A (101) slab of Pd2Nb3 (space group #139) (5.5-Å-thick slab) was studied in HISS, where its calculated band gap equals 0.00 eV.
Within HISS, a (001)-cut slab of MgCaS2 (film thickness ~8 Å, plane indexed on the ordered lattice, Cd replacing the outermost Mg atoms) is found to have a calculated band gap of 3.89 eV.
Within BEEF-vdW, the (100) surface of Ti5Si (space group Cmmm) (7.8 Å film) is found to have a calculated band gap of 0.00 eV.
Within r²SCAN, La3PSe2 (space group #12) is found to have a calculated band gap of 0.00 eV.
Within LDA, a (010) slab of Ca2N2S (space group #15) (3.9-Å-thick slab) (remark: doubtful: the gap is so narrow that the bands may be crossed or inverted) is found to have a calculated band gap of 0.11 eV.
A 2D form of SnGaBiTe (space group #160) (2-layer slab) was studied in r2SCAN+D3(BJ) (remark: doubtful: the gap is so narrow that the bands may be crossed or inverted), where its calculated band gap equals 0.14 eV.
Within HSE, Zr3Mn3Ge2Si (space group P-62m) is found to have a calculated band gap of 0.00 eV.
Within GGA-PBEsol, a (100)-cut slab of Sr4Sb2N (film thickness ~10 Å, plane indexed on the ordered lattice) is found to have a calculated band gap of 0.00 eV.
Within r2SCAN+rVV10, a (100) slab of SnAu (space group #62) (8.7-Å-thick slab) is found to have a calculated band gap of 0.00 eV. Experiment gives bulk SnAu (B8_1, P63/mmc) a band gap of 0 eV (a metal, no gap).
Within HSE, the (10-10) surface of Rh2Ga2Ge (space group P-3m1) (10.7 Å film) is found to have a calculated band gap of 0.00 eV.
Within HSE, a (100) slab of RuTi2 (space group #139) (7.6-Å-thick slab) is found to have a calculated band gap of 0.00 eV.
Within HISS, a (11-20)-cut slab of Ga2In2P3As (film thickness ~10 Å, plane indexed on the ordered lattice, N replacing the outermost As atoms) is found to have a calculated band gap of 2.25 eV.